formula  system  method  remark  energy of the reaction-path starting point relative to the neutral dangling bond and H2 at infinite separation [eV]  relative energy of the transition state (zero: separated neutral dangling bond and H2 gas molecule) [eV]  EFS relative to neutral DB + H2(g) [eV]  asymptotic reaction energy (separated reactants to separated products) [eV]
C DB backed by three Si atoms near the interface of SiO2 with the polar faces of 4H-SiC, interface model 3  0.8 Å into the 4H-SiC from interface 2, the C face, (000-1), of 4H-SiC against SiO2, total charge 0, reaction: C• + H2 → C-H + H  RPBE  one path at one site in one model; the same calculation in HSE06 missed its lab check  0.52  0.69  0.55  0.26